Computed values

Compound, Space group, Case, Theory, Remark, Result
B2PSb, "P3m1, #156", "neutral phosphorus self-interstitial, 36-atom supercell, referenced to the pure elements", GGA-PBEsol, doubtful: it includes the strain energy of another functional's geometry, formation energy 3.65 eV
AgBa2F6Li, "Fm-3m, #225", -, PW91, -, formation energy -2.96 eV/atom
ordered Sr0.25Ca0.75O (11-20) surface, "R-3m, #166", 5.2 Å thin film, GGA-PBEsol, -, mean distance to the nearest neighbour 2.336 Å; distance between the film's outermost nuclei 3.536 Å; shortest distance between two atoms 2.313 Å
Se2Ta, -, "neutral tantalum vacancy in a sheet, Se-rich limit, 36-atom supercell", r²SCAN, doubtful, formation energy -0.04 eV